Compound & Symmetry & Case & Theory & Remark & Result \\
\hline
Hg2MgZn7Se2Te8 & Cm & - & r²SCAN & doubtful: it includes the strain energy of another functional's geometry & ΔE_f -0.57 eV per atom \\
InGa5Te3Se3 & Cm & - & rVV10 & without LO-TO splitting & highest-frequency Γ mode without LO–TO splitting 268 1/cm \\
AlGa5PAs2Sb3 & Cm & - & HSE & - & ΔE_f -0.34 eV per atom \\
6R-TaS2 & - & - & DFT-LDA & - & density of states within about 0.4 eV of the Fermi energy 0.529 states/eV per atom \\
(100)-oriented GaAlBAs3 surface & Imm2 & 3.8 Å film & HSE & - & E_vac − E_VBM 5.42 eV \\
Mn5Rh & P-62m & - & WC & doubtful: it includes the strain energy of another functional's geometry & ΔE_f -0.05 eV per atom \\
LaPd4Hg & F-43m & - & r²SCAN & - & ΔE_f -0.69 eV per atom \\
Nb2CuC & P63/mmc & (11-20) surface, 7.8 Å film & HSE & - & density of states within about 0.2 eV of the Fermi energy 0.504 states/eV per atom \\
Ti2Te3 & C2/m & (010) surface, 7.5 Å film & r²SCAN & - & surface energy 0.70 J m⁻² \\
TiAu2 & P4/nmm & - & GGA-PBEsol & - & density of states within about 0.4 eV of the Fermi energy 0.494 states/eV per atom \\
(010)-oriented Ag2PdO2 surface & Immm & 4.5 Å film & r²SCAN & - & work function φ 4.96 eV \\
Sr2AuAl & R3m & - & r²SCAN & - & a 4.518 Å; length of lattice vector c 24.41 Å \\
Sr2MgZn & R3m & - & WC & - & density of states within about 0.2 eV of the Fermi energy 0.966 states/eV per atom; Fermi-surface average of v_F 3.732 10⁵ m/s \\
As3Se2SCl3 & R3 & - & rVV10 & - & incompressibility 33 GPa \\
(010)-oriented Pd3NiZn2 surface & Cmmm & 6.3 Å film & HISS & doubtful & work function φ 4.65 eV \\
Cd3SnSe4 & I-42m & (100) surface, 9.4 Å film & HISS & doubtful: it includes the strain energy of another functional's geometry & surface energy 0.64 J m⁻² \\